DFT results

Nb₂TaK₃O₉ in Pm, no. 6, V_Nb× (site 1 of 2), 30-atom cell | DFT-PBEsol (remark: doubtful: the moment doesn't fit the electron count, so bands are partly filled on this k-mesh) | total spin moment per cell 4.875 μB | largest on-site spin moment 0.686 μB
Sr2FeNbO6 in P21/c, neutral O vacancy (site 3 of 3), 40-atom cell | DFT-PBEsol (remark: not the ground state) | total spin moment per cell 18 μB | largest on-site spin moment 3.773 μB
SrGeP2O8 in C2/c, neutral H interstitial, 48-atom cell | DFT (r2SCAN) | total spin moment per cell 1 μB | largest on-site spin moment 0.246 μB
Sr₂AsCl in R-3m, no. 166, Asᵢ×, 28-atom cell | DFT (r2SCAN) | total spin moment per cell 1 μB | largest on-site spin moment 0.193 μB
SnCa₂O₄ in Pbam, no. 55, Nb_Sn, 1 in 4 | LAK | total spin moment per cell 1 μB | largest on-site spin moment 0.813 μB
Au₂Nb in P6/mmm, no. 191, Mn_Au, 1 in 18 | hybrid DFT (HSE06) (remark: doubtful) | total spin moment per cell 3.085 μB
ordered PbSe₀.₅Te₀.₅ in Pmmn, no. 59, Pb_Te×, 32-atom cell | DFT (r2SCAN) (remark: doubtful: the moment doesn't fit the electron count, so bands are partly filled on this k-mesh) | total spin moment per cell 0.750 μB | largest on-site spin moment 0.236 μB
wolframite-type WMgO₄, vanadium on the Mg site, 1 in 4 | TASK | total spin moment per cell 2.998 μB | largest on-site spin moment 2.500 μB